According to DFT (PBE), NiCuAl in F-43m (on the lattice of PtCuAl) (remark: without LO-TO splitting) has an ω_max(Γ) of 210 cm⁻¹.
According to PBE+U, Ga12NiGd4 in Im-3m has a lattice parameter along the a axis of 8.649 Å.